Calculated properties

We ran PBE0-D3(BJ) on r²SCAN+rVV10 geometries on the reaction Si-O + H2 → Si-H + H-O of one molecule with one Si-O bond in organosilicate glass (SiCOH) with one methyl group to three Si (modelled as Si30C10O55H30) (at one 1.62 Å bond picked for a low transition state, with the attacked Si bonded to 4 O, and the leaving O to 2 Si at an angle of 122° to the bond) (remark: not checked against measurements; the glass is a bond-switching model) and found that its energy of the unreacted molecule adjacent to the bond vs. the isolated molecule and guest-free glass is -0.12 eV.
When the reaction aniline → NHPh* + H* (by N-H scission) on amorphous MoO<sub>3</sub> with an OH density of 4.1 nm⁻², as a model of native Mo oxide (1.46 nm² cell, gas at 10 Pa) is calculated with transition-state theory on rev-vdW-DF2//r²SCAN+rVV10 (remark: this method missed its lab check on sticking probabilities; a spin crossing wasn't calculated; an electron probably moves on adsorption; its electronic state is in doubt; one patch of a glass that a learned potential made; the adsorbed molecule is an ion; the path was followed in a higher electronic state; the product can fall back, so it assumes a further step that takes 1 s; with estimated vibrations), the common logarithm of the net per-site reaction rate in s⁻¹ at 150 °C, competition from other reactions ignored is -9.3, the common logarithm of the net per-site reaction rate in s⁻¹ at 250 °C, competition from other reactions ignored is -10.2, the common logarithm of the net per-site reaction rate in s⁻¹ at 350 °C, competition from other reactions ignored is -10.8 and the common logarithm of the net per-site reaction rate in s⁻¹ at 450 °C, competition from other reactions ignored is -11.2.
We ran r²SCAN+rVV10 on a Ga<sub>2</sub>Se<sub>3</sub> monolayer in the α-In<sub>2</sub>Se<sub>3</sub> structural family (at -4% biaxial strain, uniform polarization reversal at fixed lattice, at the transition state) (remark: not checked against measurements) and found that its d<sub>min</sub>(Ga–Se) for Ga with CN = 6 is 2.41 angstrom and its maximum Ga–Se bond length for Ga with coordination number 6 is 3.22 angstrom.
We ran GGA-PBEsol on rutile TiO<sub>2</sub> with 1 Ca_Ti and 1 V_O per 12-f.u. cell (lowest arrangement found, stress-free, space group P1, the ideal rutile cell's axes a ≤ b, single domain at 0 K and fixed strain) (remark: the same calculation in r2SCAN+rVV10 missed its lab check; the rutile cell is partly reconstructed; the rutile cell can't hold a distortion that may lower it; a very soft mode makes the permittivity uncertain along one axis; functionals disagree on whether it's polar; the cell is polar, so this may be a frozen ferroelectric's response; undoped rutile TiO2 comes out much too soft) and found that its average static dielectric constant is 160, its zero-frequency relative permittivity along a is 135, its static permittivity ε<sub>b</sub> is 111 and its static ε<sub>r</sub> along c is 233.
We ran harmonic transition-state theory on RPBE//rev-vdW-DF2 on the elementary step CH<sub>3</sub>NHCHCH<sub>2</sub>* + * → CH<sub>3</sub>NHCCH<sub>2</sub>* + H* on Co(0001) and found that its log10 of the forward rate coefficient in s⁻¹ at 200 °C is 8.7, its log10 of the forward rate coefficient in s⁻¹ at 300 °C is 9.6, its log10 of the forward rate coefficient in s⁻¹ at 400 °C is 10.2, its log10 of the reverse rate coefficient in s⁻¹ per surface site at 300 °C, for unit coverages of the reacting species is 8.4 and its log10 of the reactive sticking coefficient at 300 °C is -8.1.
We ran PBE0-D3(BJ)//ωB97X-D3(BJ) on e + TiCl<sub>3</sub>(OSiH<sub>3</sub>) → Cl + TiCl<sub>2</sub>(OSiH<sub>3</sub>)+ + 2e (dissociative ionization, gas phase) (remark: not checked against measurements) and found that its thermochemical threshold at 0 K is 12.22 eV.
We ran r²SCAN+rVV10 on the reaction Hf(NMe2)4 → Hf(NMe2)3* + NMe2* (opening one of the surface's Si-N bonds; Hf(NMe2)4 = tetrakis(dimethylamido)hafnium) on amorphous Si3N4 with 4.3 F and 4.3 NH per nm² (1.16 nm² cell) (remark: not checked against measurements; its edge-sharing tetrahedra may be unusually reactive; one patch of a glass that a learned potential made; the slab has a lower form) and found that its E(adsorbed products) − E(separated reactants) is -1.42 eV.
We ran ωB97M-V//ωB97X-D3(BJ) on gaseous AsCl2(SMe) (name: dichloro(methanethiolato)arsine) (remark: not checked against measurements) and found that its vertical IP is 9.56 eV, its adiabatic ionization energy is 9.15 eV, its vertical electron affinity (VEA) is 0.10 eV, its adiabatic electron affinity (AEA) is 1.61 eV and its E(neutral) − E(anion) at the anion's equilibrium geometry is 3.20 eV.
We ran LAK + Boltzmann transport with a constant mean free path on molybdenum tetraphosphide (C2/c) (r2SCAN structure, axes a < c < b) (remark: not checked against measurements; its Fermi surface is small, so slight doping could change this greatly) and found that its [ρ(B) − ρ(0)]/ρ(0) (orbital, B ⊥ J, mean of three axes, Bλ = 100 T nm) is 5.3 %, its [ρ(B) − ρ(0)]/ρ(0) (orbital, B ⊥ J, mean of three axes, Bλ = 1000 T nm) is 260 %, its orbital LMR at B × MFP = 100 T nm (mean of three axes) is 1.1 % and its orbital LMR at B × MFP = 1000 T nm (mean of three axes) is 9.4 %.
When O vacancy near the amorphous Al<sub>2</sub>O<sub>3</sub>/amorphous In<sub>3</sub>GaZn<sub>2</sub>O<sub>8</sub> interface (2.1 Å into the amorphous Al2O3 from interface 2, at a site bonded to 2 Al) is calculated with HSE (remark: one site in one model; one charge is only metastable; this method missed its lab check; includes rebonding), the charge transition level above the a-In<sub>3</sub>GaZn<sub>2</sub>O<sub>8</sub> VBM for 0 → +1, at the fixed geometry of the initial charge state is 0.90 eV, the Franck-Condon relaxation energy in charge state +1 after the vertical transition from 0 is 1.52 eV and the configuration coordinate displacement ΔQ for the +1/0 transition is 3.5 amu^½ Å.
We ran r²SCAN on an O atom (bonded to 2 Ga and 1 Zn; 3.64 Å from the defect) at interstitial H (charge +1; as a hydroxyl; nearest metals Ga at 2.5 Å, Zn at 2.5 Å, Zn at 2.9 Å, In at 3.1 Å and In at 3.4 Å) in InGaZnO<sub>4</sub> in a low-density amorphous state at 5.24 g/cm³ (remark: such values missed their lab check; a learned potential made the glass) and found that its ¹⁷O quadrupole coupling constant (C_Q) is 3.51 MHz and its asymmetry η<sub>Q</sub> of the quadrupole coupling tensor is 0.75.
We ran rev-vdW-DF2//r²SCAN+rVV10 on the reaction Cl* + H* → HCl(g) (recombinative desorption) at neighbouring atoms of two dimers in one row (Si-Cl and Si-H) on otherwise H-covered Si(001)-2×1, with one Ge atom in the nearest like top site that isn't bonded to the site (2.36 nm² cell) (remark: r2SCAN+rVV10 missed its lab check on barriers; a lower path may exist; the saddle may be that of another motion) and found that its barrier height is 2.87 eV, its ΔE‡_rev (adsorbed products) is 0.05 eV and its effective energy barrier including the desorption step (largest climb from any state to any later state) is 3.10 eV.
We ran HSE06 ΔSCF on r²SCAN+rVV10 geometries on a surface Hf atom (bonded to 6 O, and to 2 O of the adsorbate; 3.1 Å below the adsorbate-free surface's top heavy atom) beside reacted CF3COOH (split into C2F3O2 (on Hf) and H (on O)) on amorphous HfO<sub>2</sub> with 6.7 OH groups/nm² (coverage 0.84 per nm²) (remark: its lab check passed, but had no case like this; one small patch, and a learned potential made the glass; other products may be lower; less sure for a transition metal in a compound) and found that its XPS chemical shift of Hf 4f7/2 from the substrate component is 0.52 eV.
We ran r²SCAN+rVV10 on the reaction Ga(N2H4)2* + 3 F* → Ga vacancy + GaF3(N2H4)2(g) at a top Ga atom (originally bonded to 3 F and 2 O) on β-Ga<sub>2</sub>O<sub>3</sub>(010) slab with a fluorinated surface holding 11.6 F per nm² (1.37 nm² cell) (remark: not checked against measurements; a state may be metastable; the surface is metastable, as it has a lower form) and found that its ΔE<sub>des</sub> of the etch product is 5.69 eV.
We ran transition-state theory on optB88-vdW//r²SCAN+rVV10 on HfI4 adsorbed on a full inhibitor layer of ethanol (bound by EtOH → C2H5O* + ½ H2; 5.7 per nm²) on bare Ru(0001) (1.57 nm² cell) (remark: not checked against measurements; it binds more strongly between the inhibitors; rates may be too high at low temperature; with estimated vibrations) and found that its log10 k<sub>des</sub> (k<sub>des</sub> in s⁻¹) for desorption of the intact molecule at 150 °C is 10.6, its log10 k<sub>des</sub> (k<sub>des</sub> in s⁻¹) for desorption of the intact molecule at 250 °C is 12.0 and its log10 k<sub>des</sub> (k<sub>des</sub> in s⁻¹) for desorption of the intact molecule at 350 °C is 12.9.
We ran GGA-PBEsol on perovskite SrTiO<sub>3</sub> with 4 Sr replaced by Ba in a supercell of 8 formula units (one quasi-random cell, (110) film at +2% biaxial strain, space group Cc, pseudocubic axes a ≤ b, single domain at 0 K and fixed strain) (remark: the same calculation in r2SCAN+rVV10 missed its lab check; for one orientation of the dopants; the cell is polar, so this may be a frozen ferroelectric's response; omits the quantum motion that keeps real SrTiO3 non-polar) and found that its relative permittivity normal to the film between −1 and +1 MV/cm is 88.8, its out-of-plane ΔP at 1 MV/cm is 7.78 μC cm⁻² and its stored energy density at an out-of-plane field of 1 MV/cm is 4.23 J/cm³.
When Pca2_1 Hf<sub>0.5</sub>Zr<sub>0.5</sub>O<sub>2</sub>:Ge with 3.12% Ge on the cation sublattice and 3.12% uncompensated O vacancies on the O sublattice (stress-free, one quasi-random Zr16Hf15GeO62 cell) is calculated with r²SCAN+rVV10, the ECN of Ge is 1.8, the mean bond distance of Ge to its bonded neighbours is 2.027 angstrom, the ECN of Hf is 6.6, the mean bond distance of Hf to its bonded neighbours is 2.126 angstrom, the ECN of Zr is 6.5 and the mean bond distance of Zr to its bonded neighbours is 2.138 angstrom.
When tetrakis(dimethylamido)molybdenum adsorbed on amorphous Ta<sub>2</sub>O<sub>5</sub> with 4.7 OH/nm² (1.27 nm² cell) is calculated with r²SCAN+rVV10 (remark: not checked against measurements; one patch of a glass that a learned potential made; the slab has a lower form), the energy change on adsorption of the intact molecule (negative if bound) is -1.83 eV.
When one CH4 molecule in Si<sub>27</sub>C<sub>18</sub>O<sub>45</sub>H<sub>54</sub> model of porous organosilicate glass (SiCOH) with two methyls for every three silicon atoms is calculated with r²SCAN on r²SCAN+rVV10 geometries (remark: not checked against measurements; the glass is a bond-switching model; in some cells a lower path may be missing, or the top is approximate, as no saddle converged, or one of the path's saddles is unconfirmed, so the barrier may be too low, or the gas only turns or shifts at the saddle, or what the saddle joins is unconfirmed), the overall permeation barrier along the optimal minimum-energy path (MEP) through the glass, referenced to the isolated gas species (5-cell median) is 0.00 eV and the median diffusion barrier over 5 cells (highest point on the lowest-barrier path through the glass, relative to the lowest-energy site) is 0.08 eV.
We ran r²SCAN+rVV10//rev-vdW-DF2 on Al[MeC(NiPr)2](CH<sub>3</sub>) adsorbed on AlNi-terminated NiAl(110) (iPr-amd: N,N'-diisopropylacetamidinate) (remark: the same calculation in rev-vdW-DF2 missed its lab check) and found that its formation energy taking Al(s), CH<sub>4</sub>(g), NH<sub>3</sub>(g) and H<sub>2</sub>(g) as the reference states is 5.44 eV.
We ran ωB97M(2)//PBE0-D3(BJ) on the gas-phase reaction AlH2(tBu) → AlH3 + Me2C=CH2 (remark: the same calculation in ωB97M-V missed its lab check) and found that its Δ‡H at 298 K (one step) is 122.5 kJ mol⁻¹.
We ran scalar-relativistic PBE0 on the isolated neutral Cu–Zr diatomic system (lowest electronic state found, head-on collision, by centre-of-mass energy) (remark: not checked against measurements) and found that its minimum approach distance at an energy of 1000 eV is 0.603 angstrom and its minimum approach distance at an energy of 3000 eV is 0.4228 angstrom.
When the reaction CHCHCH* → CHCHC* + H* on Hf/N-terminated HfN(100) is calculated with rev-vdW-DF2 (remark: not checked against measurements; the program warned about an electronic state), the reaction energy with each species adsorbed separately is 0.66 eV.
We ran r²SCAN with semicore states on an O atom (bonded to 3 In and 1 Ga at 1.85 to 2.54 Å) in amorphous phase of In-Ga-Zn-O with 4:1:1 cation stoichiometry (defect-free, quenched sample 1) (remark: such values missed their lab check; a learned potential made the glass) and found that its ¹⁷O quadrupole coupling constant (C_Q) is -2.18 MHz.
We ran GGA-PBEsol on layered hexagonal (held flat) GaN with Lu on 16.7% of the cation sites (clamped to the wurtzite phase's (0001) plane at -2% biaxial strain, one quasi-random Ga40Lu8N48 cell) (remark: not checked against measurements) and found that its total energy relative to the wurtzite-structure film is 523.3 meV per formula unit.
We ran RPBE on interstitial O at the coincidence interface of tetragonal WSi2(110) with Si-terminated 3C-SiC(111) (one solute atom per 0.71 nm², matched at 4:9 surface cells, rotated by 0.2°, SiC strained by -1.7% and -2.5%) (remark: the same calculation in r2SCAN missed its lab check; an idealized interface, with no sites tried inside the SiC; includes a transfer of charge that parted faces wouldn't have) and found that its Rice-Wang change in cleavage work per impurity atom (negative when embrittling), impurity left on the SiC side of the cleaved interface is -1.26 eV.
When the gas-phase dissociation IrCp(cod)⁺ → Ir(cod) + Cp⁺ (cod: 1,5-cyclooctadiene) is calculated with ωB97M-V//ωB97X-D3(BJ) (remark: not checked against measurements), the dissociation energy D_0 is 6.69 eV.
We ran RPBE ΔSCF on r²SCAN+rVV10 geometries on a surface Cu atom (bonded to 8 Cu, and to N of the adsorbate; 0.2 Å above the adsorbate-free surface's top heavy atom; one of 2 alike) beside the adsorbed product of the step SiMe3(NMe2) → SiMe3* + NMe2* on pristine copper (100) substrate (coverage 0.99 per nm²) (remark: its lab check passed, but had no case like this; the product may have lower forms) and found that its Cu 2p3/2 XPS peak position on a Fermi-referenced binding-energy scale calibrated with one measured line is 932.39 eV and its XPS chemical shift of Cu 2p3/2 from the substrate component is -0.42 eV.
When the polar Pca2₁ phase of Hf<sub>0.5</sub>Zr<sub>0.5</sub>O<sub>2</sub> with 6.25 cat.% La and compensating vacancies on 1.56% of O sites ((111) film at +2% biaxial strain, one quasi-random Hf15Zr15La2O63 cell, lowest unconstrained path found for polarization reversal in 32 formula units) is calculated with HSE06 on r²SCAN+rVV10 geometries, the calculated band-gap energy (at the transition state) is 5.22 eV.
We ran r²SCAN+rVV10 on the reaction MoO2Cl2 → MoO2Cl* + Cl* (dissociative adsorption) on bare W(110) (1.13 nm² cell) (remark: not checked against measurements) and found that its reaction energy ΔE, separated reactants → product is -5.13 eV and its E(product, best site found) − E(separated reactants) is -5.66 eV.
We ran HSE on V_O defect in amorphous In-Zn oxide, In/Zn = 1/2 (156-atom sample no. 7) (remark: a learned potential made the glass; not checked against measurements; the RPA puts such levels lower in energy; corrected for the glass's own relaxation) and found that its energy separation E<sub>C</sub> − E<sub>T</sub> for the +2/0 transition between the lowest-energy sites of the two charge states is -0.58 eV.
When B-doped 3C-SiC (F-43m) with 3.7% of the Si sites substituted (1.8×10²¹ cm⁻³) (periodic array of neutral dopants, at the undoped r2SCAN lattice, no spin-orbit coupling) is calculated with HSE06 on r²SCAN geometries (remark: not checked against measurements), the VBM position above E<sub>F</sub> is 0.232 eV and the E<sub>CBM</sub> − E<sub>F</sub> is 2.364 eV.